Simulation summary

Within HISS+SOC, AcZn2PN4 [I-42m] is found to have a computed band gap of 3.44 eV.
Within CAM-B3LYP, AuIRb2 [No. 63] is found to have a computed band gap of 4.17 eV.